{"formula": "amorphous 1:1:2 indium-gallium-zinc oxide", "case": "Zn atom (neighbours O at 1.93, 1.99 and 2.02 Å; H at 1.68 Å; nearest metal In at 3.09 Å; 1.68 Å from the defect) at an O vacancy holding one H (charge -1; as H on metal; the missing O was bonded to 2 In and 2 Zn; nearest metals Zn at 1.9 Å, In at 2.1 Å, Zn at 2.7 Å, In at 3.0 Å and Ga at 3.2 Å)", "xc": "LAK on r2SCAN geometries", "remark": "such values missed their lab check; a learned potential made the glass; metals trap two of the electrons, and in HSE06 such forms are almost never as stable as charge +1", "C_Q(⁶⁷Zn) [MHz]": -20.4, "η (EFG)": 0.33}
{"formula": "initially bare α-Al2O3(1-102), after replacing 1.6 O per nm² by S", "case": "reaction O(surface) + H2S(g) → S(surface) + H2O(g), simulation cell with a 1.22 nm² cross-section parallel to the surface", "xc": "HSE06//r2SCAN+rVV10", "remark": "not checked against measurements", "average ΔE of reaction over the coverage range from zero to the present coverage [eV]": 0.58, "mean energy change of the reaction on going from 0.8 nm⁻² to this coverage [eV]": 0.60}
{"formula": "zinc-blende carborundum", "case": "W dopant on a Si site, charge state +1, 1 unpaired electron, free-carrier scattering neglected, defect concentration 1 × 10²⁰ cm⁻³, T = 300 K, RTA", "xc": "HSE06 (partly with r2SCAN force constants) + T-matrix and Boltzmann transport", "remark": "the same calculation in r2SCAN missed its lab check on dopants that give free carriers; the defect's scattering is probably a little low; leaves out scattering by the defect's spin or reorientation; from a small supercell, whose images affect the defect strongly; the force constants are rough", "phonon frequency at 50% thermal conductivity accumulation [THz]": 5.5, "cutoff phonon mean free path for 50% accumulation of κ_lat [nm]": 110}
{"formula": "antipolar orthorhombic (Pbca) Hf0.5Zr0.5O2 with Ga on 12.5% of the cation sites and compensating vacancies on 3.12% of the O sites", "case": "clamped to the polar phase's (111) plane at -2% biaxial strain, in its own lowest orientation, one quasi-random Hf14Zr14Ga4O62 cell", "xc": "HSE06 on r2SCAN+rVV10 geometries", "remark": "not checked against measurements; the monoclinic phase is strongly distorted", "energy relative to the monoclinic film [meV per formula unit]": 52.6}